First-principles data

According to DFT (LDA), rock salt BeTe has a N(E) within ~0.2 eV of E$_{F}$ of 0.306 states/eV per atom and an average electron speed at the Fermi level of 6.670 10⁵ m/s.